Computed values

AuAs₄ (No. 14), 197Au Mössbauer spectrum by DFT-r2SCAN -> Mössbauer quadrupole splitting of gold 1.37 mm/s, main component V_zz of the EFG tensor at Au 11.5 ×10²¹ V/m², η_Q(Au) 0.90
BaSrAu (C2/m) by r2SCAN+rVV10 -> DOS at the Fermi level 0.54 per eV per atom, Sommerfeld constant without mass enhancement 3.84 mJ/(mol K²)
Rb2CoTe3O12 (R-3m) by DFT-r2SCAN -> main component V_zz of the EFG tensor at Rb 1.13 ×10²¹ V/m², η_Q(Rb) 0.08, magnitude of e²qQ/h at the Rb site 3.65 MHz, frequency of the uppermost Rb NQR line 1.83 MHz, main component V_zz of the EFG tensor at Co -11.2 ×10²¹ V/m², η_Q(Co) 0.12
Tl₂HgPu₃O₁₂ (No. 2) by r2SCAN+U -> main component V_zz of the EFG tensor at Hg -58.0 ×10²¹ V/m², η_Q(Hg) 0.26, magnitude of e²qQ/h at the Hg site 542 MHz, frequency of the uppermost Hg NQR line 274 MHz
I-4 Ni3P(110) on C2/m BiSe2(100) by r2SCAN+rVV10 -> dipole potential step across the interface -0.72 eV
Mg₇Rh₂Sn₂ (No. 71) by DFT-r2SCAN -> shear modulus G 24.0 GPa, E-modulus 64.0 GPa, universal elastic anisotropy index 1.8
CrCo (No. 221) by DFT-r2SCAN -> shear modulus G 133 GPa, E-modulus 335 GPa, Poisson's ratio 0.26, D_calc 8.09 g cm⁻³, inverse volume compressibility 233 GPa, universal elastic anisotropy index 0.67
BaH₂SiP₄O₁₄ (No. 2), holes by HSE06 + spin-orbit coupling (remark: The holes are so heavy that they may hop rather than move in bands, which the calculation assumes) -> peak thermoelectric power factor per relaxation time at 600 K 11 ×10¹⁰ W/(m K² s)